Crystal  Symmetry  System  Method  Remark  Result
alpha-cristobalite SiO2  P43212  neutral Si interstitial, 24-atom cell, Si-rich  PW91  doubtful: it includes the strain energy of another functional's geometry  formation enthalpy 4.84 eV
monoclinic ordered Ta₀.₅Nb₀.₅As₀.₂₅P₀.₇₅  Cm  -  r²SCAN  -  theoretical density 9.147 g/cm³; mean NN distance 2.542 Å; unit-cell parameter a 11.99 Å; lattice constant b 3.347 Å; c 6.749 Å; conventional unit-cell parameter β 106.4 °